Simulation summary

HSE12s gives YNi2SiGe (P4/nmm) (1 + 1 superlattice) a DOS within ~0.4 eV of EF of 0.369 states/eV per atom. r²SCAN gives HfRh₂P₂ (P-3m1, no. 164) a DOS within ~0.4 eV of EF of 0.468 states/eV per atom. PBEsol gives Cr₃Au (Pm-3n, no. 223) a DOS within ~0.4 eV of EF of 1.176 states/eV per atom. AM05 gives Zr4In2AlGa (Cmmm) (1 + 1 superlattice) a DOS within ~0.4 eV of EF of 0.702 states/eV per atom.